Relaxed structures from a DFT study of Ni on Ge's site at the 90° Shockley partial in Ge (Fd-3m)

They can include metastable forms and reference structures, such as a clean host or a free molecule. Learned potentials proposed many of the starting structures, and made any amorphous part.

The defect in the dipole's cell (Ge575Ni), relaxed in r2SCAN:
576
Lattice="19.6666 -19.7399 -0.006 21.9507 19.7399 -0.0039 0 0 16.0607" pbc="T T T"
Ge 17.184 -13.559 0.048
Ge 24.117 -13.539 0.041
Ge 19.497 -12.735 0.038
Ge 26.388 -12.658 0.03
Ge 12.456 -10.285 0.034
Ge 19.465 -10.272 -0.006
Ge 14.795 -9.449 -0.002
Ge 10.131 -6.041 0.05
Ge 30.975 -6.033 0.031
Ge 32.076 6.044 0.041
Ge 34.407 6.949 0.048
Ge 27.415 9.453 -0.005
Ge 22.745 10.284 -0.006
Ge 29.753 10.288 0.03
Ge 15.824 12.706 0.048
Ge 22.71 12.747 0.042
Ge 25.022 13.568 0.05
Ge 21.942 -16.845 0.102
Ge 17.288 -16.021 0.092
Ge 7.799 -6.946 0.056
Ge 10.119 -3.516 0.073
Ge 5.271 -2.867 0.117
Ge 36.931 2.873 0.105
Ge 9.038 3.035 0.117
Ge 32.084 3.519 0.06
Ge 4.547 3.742 0.103
Ge 18.095 13.566 0.05
Ge 17.98 16.018 0.104
Ge 24.914 16.03 0.096
Ge 20.255 16.867 0.105
Ge 32.966 -3.151 0.152
Ge 39.617 -0.411 0.194
Ge 2.585 0.43 0.204
Ge 4.938 -0.405 0.27
Ge 37.26 0.412 0.26
Ge 32.709 -0.713 0.511
Ge 9.485 0.656 0.55
Ge 30.345 -0.795 1.393
Ge 11.862 0.673 1.491
Ge 25.764 0.414 1.742
Ge 27.68 -3.776 1.847
Ge 16.447 -0.41 1.761
Ge 23.404 -0.406 1.814
Ge 18.809 0.415 1.821
Ge 29.778 -10.211 1.942
Ge 32.081 -7.064 1.95
Ge 25.222 -6.995 1.943
Ge 20.669 -6.161 1.94
Ge 27.522 -6.2 1.922
Ge 20.788 -3.7 1.892
Ge 13.73 -3.627 1.898
Ge 30.078 -3.243 1.877
Ge 16.134 -2.86 1.889
Ge 23.126 -2.859 1.874
Ge 19.1 2.867 1.886
Ge 26.076 2.864 1.879
Ge 12.307 3.055 1.865
Ge 28.481 3.621 1.879
Ge 21.433 3.709 1.893
Ge 14.618 3.764 1.876
Ge 28.548 6.112 1.949
Ge 14.676 6.206 1.921
Ge 21.543 6.171 1.94
Ge 16.98 7 1.944
Ge 23.873 6.997 1.947
Ge 10.121 7.11 1.939
Ge 15.992 -12.751 2.05
Ge 22.956 -12.73 2.042
Ge 15.97 -10.275 2.01
Ge 22.919 -10.277 1.994
Ge 18.301 -9.454 1.996
Ge 11.289 -9.424 2.042
Ge 25.21 -9.435 1.984
Ge 18.336 -6.987 1.951
Ge 11.304 -6.912 2.045
Ge 13.663 -6.113 1.958
Ge 7.851 6.266 2.049
Ge 30.904 6.915 2.036
Ge 16.999 9.445 1.99
Ge 30.92 9.427 2.039
Ge 23.907 9.463 1.995
Ge 12.429 10.253 1.95
Ge 19.29 10.287 1.999
Ge 26.237 10.279 2.007
Ge 19.25 12.743 2.049
Ge 26.212 12.754 2.05
Ge 18.479 -16.848 2.109
Ge 20.77 -16.017 2.1
Ge 13.665 -13.597 2.065
Ge 20.663 -13.561 2.052
Ge 34.363 -6.258 2.075
Ge 6.586 -6.145 2.069
Ge 34.258 -3.829 2.102
Ge 6.504 -3.668 2.11
Ge 36.49 -2.891 2.106
Ge 8.824 -2.766 2.12
Ge 33.375 2.747 2.096
Ge 5.688 2.902 2.121
Ge 35.695 3.662 2.098
Ge 7.91 3.833 2.112
Ge 21.543 13.572 2.055
Ge 21.426 16.029 2.103
Ge 23.72 16.861 2.11
Ge 1.467 -0.413 2.203
Ge 40.734 0.427 2.195
Ge 36.148 -0.439 2.293
Ge 6.049 0.448 2.301
Ge 8.429 -0.321 2.487
Ge 33.759 0.288 2.453
Ge 29.279 0.256 3.5
Ge 12.927 -0.307 3.574
Ge 26.88 -0.429 3.724
Ge 15.325 0.43 3.743
Ge 26.584 -2.874 3.841
Ge 19.928 -0.418 3.834
Ge 22.281 0.428 3.827
Ge 28.639 -7.024 3.935
Ge 24.118 -6.146 3.943
Ge 17.286 -3.694 3.902
Ge 24.251 -3.692 3.876
Ge 19.649 -2.872 3.894
Ge 12.558 -2.759 3.897
Ge 29.655 2.729 3.863
Ge 15.668 2.878 3.875
Ge 22.565 2.883 3.896
Ge 17.988 3.698 3.897
Ge 24.926 3.705 3.892
Ge 11.257 3.939 3.898
Ge 18.092 6.156 3.945
Ge 25.028 6.172 3.947
Ge 11.262 6.342 3.936
Ge 13.576 7.045 3.935
Ge 26.372 -12.687 4.048
Ge 12.455 -10.285 4.048
Ge 19.465 -10.273 4.009
Ge 26.341 -10.253 3.998
Ge 14.794 -9.449 4.013
Ge 21.777 -9.445 3.996
Ge 28.631 -9.442 3.956
Ge 14.825 -6.963 3.97
Ge 21.807 -6.984 3.954
Ge 30.966 -6.353 3.977
Ge 17.179 -6.162 3.953
Ge 30.984 -3.955 3.989
Ge 20.402 6.996 3.953
Ge 27.383 6.969 3.958
Ge 13.58 9.467 3.96
Ge 20.433 9.457 4
Ge 27.414 9.455 4.008
Ge 15.875 10.26 4.009
Ge 22.744 10.285 4.008
Ge 29.753 10.289 4.045
Ge 21.935 -16.854 4.117
Ge 17.288 -16.021 4.107
Ge 17.185 -13.559 4.064
Ge 24.105 -13.557 4.057
Ge 19.497 -12.736 4.053
Ge 7.798 -6.945 4.071
Ge 10.13 -6.041 4.065
Ge 10.117 -3.517 4.088
Ge 5.27 -2.867 4.131
Ge 36.932 2.873 4.12
Ge 9.039 3.035 4.132
Ge 32.088 3.505 4.068
Ge 4.538 3.73 4.118
Ge 32.077 6.036 4.052
Ge 34.407 6.947 4.062
Ge 15.848 12.69 4.069
Ge 22.709 12.747 4.056
Ge 18.108 13.567 4.069
Ge 25.021 13.569 4.063
Ge 17.983 16.018 4.114
Ge 24.913 16.031 4.109
Ge 20.257 16.864 4.117
Ge 33.196 -3.035 4.159
Ge 39.619 -0.414 4.209
Ge 2.581 0.424 4.219
Ge 4.937 -0.406 4.284
Ge 37.263 0.413 4.276
Ge 32.724 -0.656 4.555
Ge 9.484 0.655 4.565
Ge 30.339 -0.656 5.469
Ge 11.861 0.672 5.507
Ge 16.445 -0.407 5.777
Ge 23.402 -0.404 5.826
Ge 18.807 0.415 5.835
Ge 25.762 0.419 5.757
Ge 27.534 -6.187 5.935
Ge 20.788 -3.699 5.901
Ge 27.591 -3.748 5.881
Ge 13.73 -3.626 5.912
Ge 29.895 -3.024 5.904
Ge 16.134 -2.858 5.904
Ge 23.126 -2.857 5.881
Ge 19.098 2.867 5.901
Ge 26.077 2.868 5.889
Ge 12.306 3.054 5.88
Ge 28.483 3.622 5.883
Ge 21.431 3.71 5.908
Ge 14.618 3.761 5.893
Ge 14.678 6.201 5.94
Ge 15.973 -10.271 6.025
Ge 22.919 -10.274 6.01
Ge 29.777 -10.226 5.96
Ge 18.302 -9.452 6.01
Ge 25.209 -9.431 5.999
Ge 32.098 -7.111 5.991
Ge 18.336 -6.986 5.966
Ge 25.232 -6.986 5.956
Ge 20.667 -6.16 5.955
Ge 13.664 -6.113 5.974
Ge 28.547 6.113 5.954
Ge 21.541 6.173 5.955
Ge 30.906 6.913 6.047
Ge 16.981 6.995 5.961
Ge 23.872 6.998 5.961
Ge 10.12 7.101 5.958
Ge 17.003 9.437 6.009
Ge 23.905 9.464 6.01
Ge 12.438 10.222 5.979
Ge 19.292 10.285 6.016
Ge 26.235 10.282 6.02
Ge 18.479 -16.849 6.124
Ge 20.77 -16.018 6.116
Ge 13.671 -13.588 6.08
Ge 20.663 -13.561 6.067
Ge 15.996 -12.745 6.065
Ge 22.955 -12.73 6.057
Ge 11.289 -9.424 6.057
Ge 11.304 -6.912 6.06
Ge 34.366 -6.253 6.073
Ge 6.585 -6.144 6.084
Ge 34.32 -3.822 6.15
Ge 6.501 -3.669 6.127
Ge 36.533 -2.888 6.142
Ge 8.822 -2.766 6.136
Ge 33.382 2.773 6.122
Ge 5.686 2.896 6.137
Ge 35.701 3.676 6.113
Ge 7.907 3.826 6.13
Ge 7.849 6.257 6.066
Ge 30.92 9.427 6.052
Ge 19.256 12.74 6.069
Ge 26.21 12.756 6.065
Ge 21.547 13.571 6.073
Ge 21.428 16.027 6.118
Ge 23.72 16.857 6.126
Ge 1.467 -0.418 6.219
Ge 40.736 0.427 6.21
Ge 36.159 -0.436 6.311
Ge 6.046 0.444 6.318
Ge 8.428 -0.322 6.502
Ge 33.778 0.332 6.486
Ge 29.274 0.331 7.548
Ge 12.928 -0.306 7.59
Ge 26.878 -0.412 7.742
Ge 19.927 -0.417 7.848
Ge 15.325 0.433 7.762
Ge 22.28 0.428 7.841
Ge 28.632 -7.023 7.95
Ge 30.958 -3.923 7.9
Ge 17.288 -3.695 7.915
Ge 24.217 -3.685 7.902
Ge 19.651 -2.872 7.908
Ge 26.53 -2.858 7.873
Ge 12.559 -2.758 7.913
Ge 29.647 2.776 7.891
Ge 15.666 2.883 7.896
Ge 22.566 2.883 7.909
Ge 17.989 3.696 7.916
Ge 24.926 3.707 7.905
Ge 11.257 3.934 7.915
Ge 19.464 -10.273 8.024
Ge 26.341 -10.252 8.011
Ge 14.797 -9.447 8.029
Ge 21.775 -9.444 8.012
Ge 28.631 -9.441 7.967
Ge 14.827 -6.962 7.986
Ge 21.808 -6.984 7.968
Ge 30.947 -6.322 7.97
Ge 17.181 -6.161 7.969
Ge 24.118 -6.144 7.957
Ge 18.091 6.154 7.964
Ge 25.029 6.174 7.96
Ge 11.262 6.335 7.953
Ge 13.578 7.034 7.959
Ge 20.402 6.995 7.971
Ge 27.383 6.972 7.968
Ge 13.584 9.45 7.988
Ge 20.432 9.456 8.019
Ge 27.414 9.457 8.019
Ge 15.873 10.26 8.022
Ge 22.744 10.283 8.026
Ge 21.934 -16.855 8.133
Ge 17.289 -16.019 8.123
Ge 17.186 -13.558 8.079
Ge 24.104 -13.557 8.072
Ge 19.497 -12.735 8.068
Ge 26.371 -12.686 8.061
Ge 12.457 -10.282 8.064
Ge 7.799 -6.945 8.085
Ge 10.131 -6.04 8.08
Ge 10.118 -3.516 8.103
Ge 5.265 -2.869 8.149
Ge 36.934 2.878 8.137
Ge 9.038 3.03 8.149
Ge 32.089 3.526 8.089
Ge 4.537 3.73 8.133
Ge 32.078 6.048 8.071
Ge 34.41 6.953 8.078
Ge 29.754 10.289 8.059
Ge 15.842 12.692 8.077
Ge 22.71 12.746 8.075
Ge 18.106 13.566 8.083
Ge 25.021 13.566 8.082
Ge 18.011 16.019 8.143
Ge 24.906 16.028 8.13
Ge 20.276 16.865 8.142
Ge 33.173 -3.021 8.153
Ge 39.625 -0.413 8.226
Ge 2.579 0.423 8.235
Ge 4.935 -0.408 8.301
Ge 37.272 0.418 8.292
Ge 32.725 -0.639 8.563
Ge 9.484 0.652 8.582
Ge 30.341 -0.642 9.474
Ge 11.861 0.671 9.524
Ge 29.889 -3.019 9.839
Ge 16.448 -0.41 9.792
Ge 23.398 -0.401 9.843
Ge 25.755 0.429 9.774
Ge 27.533 -6.177 9.95
Ge 20.779 -3.698 9.924
Ge 27.584 -3.736 9.885
Ge 13.734 -3.626 9.928
Ge 16.139 -2.86 9.919
Ge 23.11 -2.853 9.908
Ge 18.81 0.414 9.853
Ge 19.101 2.866 9.918
Ge 26.074 2.877 9.906
Ge 12.305 3.053 9.898
Ge 21.435 3.707 9.924
Ge 28.473 3.654 9.903
Ge 14.616 3.766 9.917
Ge 15.974 -10.27 10.041
Ge 22.919 -10.272 10.025
Ge 29.776 -10.221 9.974
Ge 18.303 -9.451 10.027
Ge 25.209 -9.428 10.012
Ge 32.086 -7.082 9.993
Ge 18.338 -6.985 9.983
Ge 25.233 -6.982 9.97
Ge 20.67 -6.159 9.971
Ge 13.664 -6.112 9.989
Ge 28.543 6.133 9.973
Ge 14.673 6.21 9.97
Ge 21.544 6.17 9.971
Ge 16.979 6.997 9.978
Ge 23.875 6.995 9.978
Ge 10.119 7.105 9.971
Ge 16.999 9.439 10.025
Ge 23.908 9.461 10.026
Ge 12.431 10.245 9.988
Ge 19.289 10.286 10.034
Ge 26.239 10.276 10.038
Ge 18.478 -16.848 10.141
Ge 20.769 -16.017 10.132
Ge 13.672 -13.586 10.096
Ge 20.663 -13.56 10.083
Ge 15.997 -12.743 10.081
Ge 22.956 -12.728 10.072
Ge 11.29 -9.421 10.073
Ge 11.305 -6.91 10.075
Ge 34.361 -6.249 10.08
Ge 6.587 -6.146 10.1
Ge 34.302 -3.821 10.145
Ge 6.503 -3.67 10.141
Ge 36.519 -2.886 10.149
Ge 33.384 2.775 10.136
Ge 35.702 3.678 10.13
Ge 7.908 3.828 10.144
Ge 7.849 6.26 10.081
Ge 30.905 6.921 10.066
Ge 30.921 9.431 10.069
Ge 19.25 12.742 10.086
Ge 26.213 12.751 10.082
Ge 21.542 13.571 10.091
Ge 8.823 -2.767 10.151
Ge 1.466 -0.417 10.238
Ge 40.735 0.427 10.229
Ge 5.686 2.898 10.152
Ge 21.421 16.027 10.15
Ge 23.715 16.857 10.152
Ge 36.16 -0.434 10.32
Ge 6.046 0.445 10.332
Ge 8.427 -0.323 10.518
Ge 33.784 0.333 10.499
Ge 29.271 0.358 11.538
Ge 12.928 -0.308 11.605
Ge 26.882 -0.406 11.75
Ge 15.327 0.428 11.776
Ge 30.922 -3.884 11.851
Ge 17.288 -3.695 11.935
Ge 24.23 -3.68 11.918
Ge 19.651 -2.873 11.932
Ge 26.547 -2.851 11.889
Ge 12.56 -2.759 11.928
Ge 19.93 -0.418 11.866
Ge 22.283 0.427 11.863
Ge 29.647 2.791 11.898
Ge 15.67 2.875 11.909
Ge 22.567 2.881 11.928
Ge 17.99 3.697 11.93
Ge 24.928 3.704 11.927
Ge 11.257 3.94 11.931
Ge 19.467 -10.271 12.04
Ge 26.343 -10.247 12.024
Ge 14.796 -9.447 12.044
Ge 21.78 -9.441 12.028
Ge 28.63 -9.43 11.979
Ge 14.827 -6.962 12.001
Ge 21.814 -6.981 11.985
Ge 28.638 -7.011 11.964
Ge 30.946 -6.284 11.984
Ge 17.181 -6.162 11.984
Ge 24.126 -6.137 11.973
Ge 18.093 6.156 11.979
Ge 25.03 6.171 11.98
Ge 11.259 6.344 11.969
Ge 20.404 6.994 11.985
Ge 27.385 6.967 11.995
Ge 13.566 7.068 11.983
Ge 13.562 9.499 12.018
Ge 20.434 9.455 12.033
Ge 27.415 9.453 12.042
Ge 15.867 10.264 12.036
Ge 22.746 10.283 12.041
Ge 21.936 -16.853 12.148
Ge 17.287 -16.02 12.14
Ge 17.186 -13.558 12.095
Ge 24.106 -13.554 12.086
Ge 19.498 -12.734 12.084
Ge 26.372 -12.681 12.075
Ge 12.457 -10.282 12.079
Ge 7.799 -6.945 12.102
Ge 10.131 -6.041 12.096
Ge 10.119 -3.517 12.118
Ge 33.154 -3.027 12.149
Ge 32.089 3.525 12.104
Ge 4.539 3.733 12.148
Ge 32.078 6.048 12.086
Ge 34.409 6.953 12.093
Ge 29.754 10.289 12.076
Ge 15.833 12.693 12.086
Ge 22.71 12.745 12.09
Ge 18.095 13.57 12.099
Ge 25.022 13.566 12.097
Ge 24.915 16.029 12.145
Ge 5.272 -2.867 12.164
Ge 39.617 -0.412 12.244
Ge 36.931 2.875 12.154
Ge 9.038 3.036 12.164
Ge 17.958 16.02 12.174
Ge 20.239 16.863 12.169
Ge 4.937 -0.406 12.317
Ge 2.582 0.425 12.25
Ge 37.263 0.414 12.31
Ge 32.716 -0.644 12.557
Ge 9.485 0.656 12.596
Ge 30.319 -0.668 13.431
Ge 11.862 0.672 13.537
Ge 16.448 -0.411 13.808
Ge 25.767 0.416 13.796
Ge 20.791 -3.699 13.944
Ge 27.657 -3.714 13.881
Ge 13.731 -3.627 13.944
Ge 30.01 -3.045 13.893
Ge 16.135 -2.861 13.936
Ge 23.13 -2.86 13.932
Ge 23.406 -0.407 13.861
Ge 18.809 0.414 13.868
Ge 19.101 2.866 13.933
Ge 26.078 2.865 13.927
Ge 12.307 3.054 13.911
Ge 28.484 3.62 13.934
Ge 21.434 3.709 13.94
Ge 14.618 3.763 13.924
Ge 22.926 -10.268 14.041
Ge 29.774 -10.207 13.988
Ge 18.302 -9.453 14.041
Ge 25.218 -9.418 14.027
Ge 18.337 -6.987 13.997
Ge 25.247 -6.973 13.987
Ge 20.67 -6.161 13.986
Ge 13.664 -6.113 14.004
Ge 27.547 -6.149 13.963
Ge 28.548 6.11 13.998
Ge 14.677 6.206 13.971
Ge 21.544 6.171 13.987
Ge 16.98 7.001 13.991
Ge 23.875 6.996 13.994
Ge 10.121 7.113 13.989
Ge 16.998 9.446 14.039
Ge 23.908 9.462 14.042
Ge 12.405 10.313 14.028
Ge 19.29 10.287 14.045
Ge 20.773 -16.014 14.146
Ge 13.666 -13.593 14.11
Ge 20.666 -13.557 14.098
Ge 15.993 -12.748 14.095
Ge 22.96 -12.724 14.087
Ge 15.971 -10.273 14.056
Ge 11.289 -9.424 14.088
Ge 32.036 -6.979 14.064
Ge 11.304 -6.912 14.091
Ge 34.349 -6.258 14.09
Ge 6.587 -6.145 14.115
Ge 35.693 3.668 14.145
Ge 7.851 6.268 14.096
Ge 30.905 6.916 14.082
Ge 30.92 9.428 14.084
Ge 26.238 10.279 14.054
Ge 19.248 12.742 14.097
Ge 26.213 12.753 14.097
Ge 21.542 13.571 14.103
Ge 18.481 -16.846 14.156
Ge 34.199 -3.843 14.183
Ge 6.505 -3.668 14.157
Ge 36.443 -2.894 14.194
Ge 8.825 -2.765 14.166
Ge 40.736 0.429 14.242
Ge 33.372 2.759 14.157
Ge 5.688 2.902 14.167
Ge 7.909 3.835 14.159
Ge 21.427 16.028 14.154
Ge 23.72 16.86 14.16
Ge 1.468 -0.414 14.253
Ge 36.142 -0.436 14.338
Ge 6.049 0.448 14.348
Ge 8.429 -0.321 14.533
Ge 33.761 0.305 14.513
Ge 12.928 -0.307 15.62
Ge 29.293 0.275 15.555
Ge 26.892 -0.431 15.774
Ge 15.326 0.43 15.79
Ni 30.799 -3.776 15.886
Ge 17.287 -3.696 15.949
Ge 24.261 -3.686 15.94
Ge 19.65 -2.873 15.944
Ge 26.599 -2.883 15.901
Ge 12.559 -2.759 15.943
Ge 19.93 -0.419 15.88
Ge 22.283 0.426 15.875
Ge 29.657 2.734 15.934
Ge 15.669 2.878 15.922
Ge 22.567 2.881 15.942
Ge 17.989 3.698 15.944
Ge 24.928 3.704 15.941
Ge 11.257 3.938 15.944
Ge 26.365 -10.212 16.041
Ge 21.778 -9.443 16.042
Ge 28.669 -9.385 15.997
Ge 14.826 -6.963 16.016
Ge 21.812 -6.982 15.998
Ge 28.685 -6.937 15.981
Ge 17.18 -6.163 15.999
Ge 24.125 -6.143 15.987
Ge 18.092 6.157 15.991
Ge 25.03 6.17 15.995
Ge 11.261 6.342 15.982
Ge 20.402 6.996 15.999
Ge 27.385 6.966 16.008
Ge 13.572 7.052 15.98
Ge 13.572 9.478 16.004
Ge 20.433 9.457 16.046
Ge 15.868 10.272 16.051
